Task: estimate the r²SCAN result for InSb (F-43m) (in tension along [110], other stresses relaxed).
Answer: shortest In–Sb bond length at peak stress among bonds present in the unstrained crystal 2.84 Å and maximum In–Sb bond length at peak stress (bonds as defined in the unstrained crystal) 3.07 Å